formula; space group; case; method; remark; result
zinc blende GaAs; F-43m; defect pair of Ga on the As site and As on the Ga site, charge -1, spin 1/2, about C3v symmetry, nucleus: Ga with 1 Ga at 2.39 Å and 3 As at 2.47 to 2.50 Å, 4.63 Å from the atom with the most spin, mean of 3 alike; r2SCAN on HSE06 geometries; this charge is never the stable one; net spin on the atom (in its Voronoi cell) 0.003 electrons
wurtzite GaN; P63mc; defect pair of a Mn dopant on a Ga site and an As dopant on a N site, charge +1, spin 3/2, about Cs symmetry, nucleus: Mn with 3 N at 1.89 to 1.90 Å and 1 As at 2.28 Å, part of the defect and with the most spin; DD-PBE0 on HSE06 geometries; not checked against measurements; quadrupole coupling eQVzz/h of ⁵⁵Mn -74.1 MHz
intergranular diffusion of oxygen along the Σ3(111)[1-10] symmetrical tilt boundary of bcc tantalum; -; -; DFT (PBEsol); the same calculation in r2SCAN missed its lab check; "activation energy including any defect formation (along [1-10]) 1.81 eV; activation energy including any defect formation (along [11-2]) 1.81 eV; activation energy in the easiest direction minus the bulk's 0.78 eV; activation energy in the easiest direction minus the bulk's, plus the segregation energy 0.16 eV"
amorphous multicomponent oxide with In, Ga and Zn cations in a mole ratio of 3:2:1; -; O atom (bonded to 1 In and 2 Ga at 1.91 to 2.26 Å), quenched structure 8, no defects; r2SCAN with semicore states; "such values missed their lab check; a learned potential made the glass"; quadrupole coupling C_Q of ¹⁷O 5.63 MHz
beta-Ga2O3; C2/m; defect pair of a Be dopant on a Ga site and a Be dopant on a Ga site, charge -1, spin 1/2, on the Ga site with 4 O at a mean 1.84 Å and the Ga site with 4 O at a mean 1.84 Å, about Cs symmetry, nucleus: Ga with 6 O at 1.92 to 2.12 Å, 2.12 Å from the atom with the most spin; HSE06 hybrid DFT; the isotropic part lacks core polarization; "principal ⁶⁹Ga hyperfine value (smallest in size) -44.8 MHz; principal ⁶⁹Ga hyperfine value (middle in size) -45.5 MHz; principal ⁶⁹Ga hyperfine value (largest in size) -48.1 MHz"
zinc blende AlN with Sr on 16.7% of the cation sites and Hf on 16.7% of the cation sites; -; stress-free, one quasi-random Al32Sr8Hf8N48 cell; r2SCAN+rVV10; -; "mean Bader charge of Al 2.47 e; mean Bader charge of Hf 2.28 e; mean Bader charge of Sr 1.42 e; mean Bader charge of N -2.27 e"
amorphous multicomponent oxide with In, Ga and Zn cations in a mole ratio of 3:1:1; -; "Ga atom (neighbours O at 1.86, 1.87, 1.88 and 1.89 Å; nearest metal Ga at 2.98 Å; 3.97 Å from the defect) at an O vacancy with one H 3.0 Å away (charge 0; as H on metal; the missing O was bonded to 2 In, 1 Ga and 1 Zn; the metals nearest to the vacant site are In at 2.0 Å, In at 2.1 Å, In at 2.5 Å, Zn at 2.6 Å and Ga at 3.2 Å)"; r2SCAN meta-GGA; "a learned potential made the glass; this form is never the stable one in HSE06"; "net s spin on the atom (in its PAW sphere) 0.003 electrons; net p spin on the atom (in its PAW sphere) 0.004 electrons; net d spin on the atom (in its PAW sphere) 0.002 electrons"
aminated m-HfO2(001) (μ-NH2: 3.8 per nm², μ-OH: 3.8 per nm²); -; recoil ejection of Hf from the surface, outward kick perpendicular to the surface on the Hf atom (5 Hf-O plus 1 Hf-N surface bonds, 2.15 Å below the top atom), 1.06 nm² supercell at 0 K; r2SCAN molecular dynamics; "not checked against measurements; may be off, as the trajectory didn't conserve energy well"; outward kinetic energy left to the HfO(NH2)(OH) once it has escaped (estimated after a recoil of 12.29 eV) 0.26 eV
initially bare Ir(100), after adsorbing 10.2 Cl per nm²; -; removal of one surface atom as IrCl3(g), 1.18 nm² cell; rev-vdW-DF2//r2SCAN+rVV10; "not checked against measurements; an upper bound"; removal energy (at the easiest site found, with any ligands taken from the surface) 4.41 eV
NbN/Al0.86B0.14N/NbN stack in short circuit ((0001)-oriented wurtzite film, Nb-terminated (111) electrodes); -; 8 cation planes, zigzag-chain ordering, coherently strained B1 NbN, single domain, planes numbered from the P-tail interface; r2SCAN+rVV10; "not checked against measurements; an electrode reconstructed; an interface reacted"; "mean cation Bader charge in cation plane 7 2.36 e; mean cation Bader charge in cation plane 8 1.87 e"
a-GaZnO (Ga:Zn = 1:1); -; Ga atom (bonded to 4 O at 1.80 to 1.89 Å), quenched structure 5, no defects; LAK on r2SCAN geometries; "such values missed their lab check; a learned potential made the glass"; quadrupole coupling C_Q of ⁷¹Ga -18.7 MHz
Zr(CH3)2Cl2···Al(CH3)2Cl product complex formed by gas-phase ligand exchange between Zr(CH3)Cl3 and Al(CH3)3; -; singlet state; PBE0-D3(BJ)//ωB97X-D3(BJ); not checked against measurements; enthalpy at 298 K relative to the separated reactants -63.5 kJ/mol